First-principles data

Compound  Space group  Case  Method  Result
Ga4TeSeS2  -  As substituting for Se in a sheet, 1 in 4  hybrid DFT (HSE06)  calculated largest spacing between adjacent energy levels near the Fermi level 1.438 eV; calculated gap between the highest occupied and lowest unoccupied levels 0.786 eV; net magnetic moment of the simulation cell (spin only) 1 μB; highest spin moment of any atom 0.261 μB
In₃Sc₄YN₈  C2/m, #12  neutral N monovacancy (V_N) (next to 2 In and 4 Sc), supercell of 32 atoms  DFT (PBEsol)  calculated largest spacing between adjacent energy levels near the Fermi level 0.573 eV; calculated gap between the highest occupied and lowest unoccupied levels 0.000 eV
Cd₃Pb₄S₅Te₂  P1, #1  neutral Pb monovacancy (V_Pb) (site 2 of 4), supercell of 28 atoms  hybrid DFT (HSE06)  calculated largest spacing between adjacent energy levels near the Fermi level 1.335 eV; calculated gap between the highest occupied and lowest unoccupied levels 0.000 eV
AlRbSbH  R3m, #160  neutral H monovacancy (V_H), supercell of 32 atoms  hybrid DFT (HSE06)  calculated largest spacing between adjacent energy levels near the Fermi level 0.774 eV; calculated gap between the highest occupied and lowest unoccupied levels 0.774 eV; net magnetic moment of the simulation cell (spin only) 1 μB; highest spin moment of any atom 0.206 μB